{"formula": "gaseous BI2", "case": "name: boron diiodide", "xc": "B2GP-PLYP-D3(BJ)//ωB97X-D3(BJ)", "remark": "not checked against measurements", "vertical ionization potential [eV]": 7.74, "VEA [eV]": 0.90, "EA_ad [eV]": 1.75, "E(neutral) − E(anion) at the anion's equilibrium geometry [eV]": 2.54}
{"formula": "gaseous CH2F", "case": "name: fluoromethyl radical", "xc": "ωB97M-V//ωB97X-D3(BJ)", "remark": "not checked against measurements", "vertical ionization potential [eV]": 9.42, "E(neutral) − E(anion) at the anion's equilibrium geometry [eV]": 1.05}
{"formula": "gaseous NiBr(NH2)", "case": "name: amidobromonickel", "xc": "PBE0-D3(BJ)//ωB97X-D3(BJ)", "remark": "not checked against measurements; lacks the spin-orbit correction", "vertical ionization potential [eV]": 9.48}
{"formula": "gaseous Zr(allyl)Cl3", "case": "name: (allyl)trichlorozirconium", "xc": "PBE0-D3(BJ)//ωB97X-D3(BJ)", "remark": "not checked against measurements", "vertical ionization potential [eV]": 8.97, "first adiabatic ionization energy [eV]": 8.37, "VEA [eV]": 1.06, "EA_ad [eV]": 1.64, "E(neutral) − E(anion) at the anion's equilibrium geometry [eV]": 2.10}
{"formula": "gaseous GaOBr", "case": "name: bromooxogallium", "xc": "CCSD(T)//ωB97X-D3(BJ)", "remark": "not checked against measurements", "vertical ionization potential [eV]": 10.33, "first adiabatic ionization energy [eV]": 10.10, "VEA [eV]": 0.82, "EA_ad [eV]": 1.78, "E(neutral) − E(anion) at the anion's equilibrium geometry [eV]": 2.79}
{"formula": "gaseous GeF4(OMe2)", "case": "name: (dimethyl ether)tetrafluorogermanium", "xc": "r2SCAN-D4//ωB97X-D3(BJ)", "remark": "not checked against measurements", "vertical ionization potential [eV]": 11.27, "adiabatic IP (cation fragments into a weakly bound complex) [eV]": 9.78, "adiabatic EA (anion relaxes to weakly associated fragments) [eV]": 1.34, "E(neutral) − E(anion) at the optimised anion geometry (weakly bound fragments) [eV]": 3.79}
{"formula": "gaseous NbH5", "case": "name: niobium pentahydride", "xc": "PBE0-D3(BJ)//ωB97X-D3(BJ)", "remark": "not checked against measurements", "vertical ionization potential [eV]": 10.99, "first adiabatic ionization energy (cation relaxes to a rearranged structure) [eV]": 7.70, "VEA [eV]": 1.43, "EA_ad [eV]": 1.71, "E(neutral) − E(anion) at the anion's equilibrium geometry [eV]": 1.90}
{"formula": "gaseous SiH3(hfac)", "case": "name: (hexafluoroacetylacetonato)silane", "xc": "B2GP-PLYP-D3(BJ)//ωB97X-D3(BJ)", "remark": "not checked against measurements", "vertical ionization potential [eV]": 10.60, "adiabatic IP (cation fragments into a weakly bound complex) [eV]": 9.14, "VEA [eV]": 1.06, "EA_ad [eV]": 1.91, "E(neutral) − E(anion) at the anion's equilibrium geometry [eV]": 2.69}
{"formula": "gaseous BH2(NHtBu)", "case": "name: (tert-butylamino)borane", "xc": "CCSD(T)//ωB97X-D3(BJ)", "vertical ionization potential [eV]": 9.98}
{"formula": "gaseous BH3(OH2)", "case": "name: aquatrihydridoboron", "xc": "ωB97M-V//ωB97X-D3(BJ)", "remark": "not checked against measurements", "vertical ionization potential [eV]": 11.13, "first adiabatic ionization energy [eV]": 9.45}
{"formula": "gaseous InCl2I", "case": "name: dichloroiodoindium", "xc": "ωB97M-V//ωB97X-D3(BJ)", "remark": "not checked against measurements", "vertical ionization potential [eV]": 10.17, "first adiabatic ionization energy [eV]": 9.66, "EA_ad [eV]": 2.43}
{"formula": "gaseous NHCl", "case": "name: chlorohydridonitrogen", "xc": "CCSD(T)//ωB97X-D3(BJ)", "remark": "not checked against measurements; spin-contaminated", "vertical ionization potential [eV]": 10.63}
{"formula": "gaseous SnCl3(NCO)", "case": "name: trichloro(isocyanato)tin", "xc": "ωB97M-V//ωB97X-D3(BJ)", "remark": "not checked against measurements", "vertical ionization potential [eV]": 11.48, "first adiabatic ionization energy [eV]": 10.81, "VEA [eV]": 1.12, "EA_ad [eV]": 2.52, "E(neutral) − E(anion) at the anion's equilibrium geometry [eV]": 3.88}
{"formula": "gaseous PtOBr", "case": "name: bromooxoplatinum", "xc": "CCSD(T)//ωB97X-D3(BJ)", "remark": "not checked against measurements; a ground state's spin is unsure", "vertical ionization potential [eV]": 10.28, "first adiabatic ionization energy [eV]": 10.23, "VEA [eV]": 2.89, "EA_ad [eV]": 3.54}
{"formula": "gaseous ZrCpF", "case": "name: (cyclopentadienyl)fluorozirconium", "xc": "r2SCAN-D4//ωB97X-D3(BJ)", "remark": "not checked against measurements", "vertical ionization potential [eV]": 6.25, "first adiabatic ionization energy [eV]": 6.19, "VEA [eV]": 0.64}
{"formula": "gaseous WCl5(OH2)", "case": "name: aquapentachlorotungsten", "xc": "PBE0-D3(BJ)//ωB97X-D3(BJ)", "remark": "not checked against measurements", "vertical ionization potential [eV]": 8.37, "VEA [eV]": 2.95, "EA_ad [eV]": 3.25, "E(neutral) − E(anion) at the anion's equilibrium geometry [eV]": 3.53}